Simulation summary

When the (0001) facet of hexagonal Hf (P6/mmm) is calculated with r2SCAN, the E_surf is 2.2 J/m^2.
We ran HSE06 on tetragonal CsNaBa4Ta6O20 (P4mm) and found that its theoretical band gap is 3.3 eV.
We ran HSE06 with spin-orbit coupling where it matters, over all directions on cubic Si2O3Cl2 (I2_13) and found that its CBM effective mass is 0.53 m_e.
We ran a fit to the RPA's screening (on r²SCAN's bands) on monoclinic Cd2Sb2AsI (C2/c) and found that its range-separation parameter of the model dielectric function is 1.17 Å⁻¹.
When hexagonal PaAl2 (P6/mmm) is calculated with r2SCAN, the V/N is 20 Å^3/atom.
We ran a learned potential, in random cells that it relaxed and DFT didn't on NaCaZrTaO6 (P21) (pair: Ta Zr) and found that its MLFF-predicted energy of ordering for MLFF-relaxed structures not relaxed in DFT is 11 meV atom⁻¹.
When triclinic La7Cu16AuO32 (P1) is calculated with r²SCAN+U, the E_form is -1.7 eV/atom.
We ran r2SCAN on the (11-1) surface of NiPtGeSi (P21/m) (no spin) and found that its vacuum work function is 4.8 eV.
When monoclinic Cs2RbBi2Ta3O12 (Cm) is calculated with r²SCAN+rVV10, the mass per unit volume is 7.79 g/cc, the formation energy ΔE_cp relative to the most competing phases is 91 meV atom⁻¹ and the E_coh is 5.76 eV/atom.
When the (101) facet of orthorhombic FeCo2Si3 (P2_12_12_1) is calculated with r2SCAN, the E_surf is 2.1 J/m^2.
We ran r2SCAN on rhombohedral Ra9Pd6O2 (R-3) and found that its G is 12 GPa and its Young's modulus E is 31 GPa.
We ran r²SCAN+rVV10 on monoclinic SrLu2Hf4S12 (C2/m) and found that its bulk modulus B_0 is 40 GPa.
We ran r2SCAN on the neutral Pt vacancy in trigonal CePt8 (P-31m) and found that its vacancy-induced change in total magnetic moment is 0.00 μ_B.
When the (22-1) facet of monoclinic Na8Ta9N18 (C2/m) is calculated with r2SCAN, the E_surf is 1.0 J/m^2.
When monoclinic RbK2Sc9Te12 (C2/m) is calculated with r²SCAN+rVV10, the total magnetic moment per atom is 0.0 Bohr magnetons per atom.
When the (105) facet of tetragonal SmNi2Si2 (I4/mmm) (without spin polarization) is calculated with r2SCAN, the E_surf is 1.7 J/m^2.